Computed values

Within r2SCAN with semicore states, an O atom (bonded to 2 Ga and 2 Zn at 1.88 to 2.15 Å) in amorphous 1:4:1 indium-gallium-zinc oxide (defect-free, melt-quenched sample 7) (remark: such values missed their lab check; a learned potential made the glass) is found to have an electric quadrupole coupling constant C_Q of the O-17 nucleus of -1.56 MHz.